Calculated properties

According to GGA-PBEsol, strontium hafnium sulfide (Sr$_{2}$Hf$_{3}$S$_{8}$) (C2/m, #12) (at 6 GPa) has a static relative permittivity of 19.
According to GGA-PBEsol, GaPS2TeSe (#1) (in the unit cell of AlPS2TeSe) has a static relative permittivity of 12.
According to GGA-PBEsol, Zn$_{6}$SeS$_{5}$ (P31m, #157) has a static relative permittivity of 9.
At the GGA-PBEsol level, Ca$_{2}$InPN$_{4}$ (Pmn2$_{1}$, #31) (remark: doubtful) shows a static relative permittivity of 12.
According to r²SCAN, wolframite-type MgMoO$_{4}$ (-1.2% biaxial strain in the (001) plane) has a static relative permittivity of 15. Experimentally, unstrained MgMoO4 (C2/m) has a static permittivity of 7.07 (ceramic, at microwave frequency).
According to r²SCAN, sodium indium oxide (Na$_{5}$InO$_{4}$) (C2/m, #12) has a static relative permittivity of 6.
At the GGA-PBEsol level, MgAu$_{2}$SiSe$_{4}$ (Pmn2$_{1}$, #31) (remark: doubtful) shows a static relative permittivity of 13.
At the r²SCAN level, Ba5P4 (Cmce) shows a static relative permittivity of 24.
According to GGA-PBEsol, Zn$_{4}$Si$_{3}$GeN$_{8}$ (P1, #1) has a static relative permittivity of 10.
At the GGA-PBEsol level, lanthanum lutetium niobium oxide (LaLuNb$_{2}$O$_{8}$) (I$\bar{4}$, #82) shows a static relative permittivity of 21.
According to GGA-PBEsol, strontium calcium sulfide (SrCa$_{2}$S$_{3}$) (P$\bar{3}$m1, #164) has a static relative permittivity of 12.
According to GGA-PBEsol, Mg3Zn2Se2Te3 (R3m) (+3% biaxial strain in the (10-10) plane, other dimensions held) (remark: doubtful) has a static relative permittivity of 10.
At the r²SCAN level, yttrium gallium fluoride (YGaF$_{6}$) (Fm$\bar{3}$m, #225) (-1% biaxial strain in the (001) plane) shows a static relative permittivity of 6.
At the GGA-PBEsol level, thallium magnesium fluoride (Tl$_{2}$MgF$_{4}$) (I4/mmm, #139) shows a static relative permittivity of 31.
According to GGA-PBEsol, Mg$_{5}$ZnS$_{2}$Te$_{4}$ (Cm, #8) has a static relative permittivity of 9.
At the GGA-PBEsol level, Mg$_{4}$P$_{2}$O (I4/mmm, #139) shows a static relative permittivity of 32.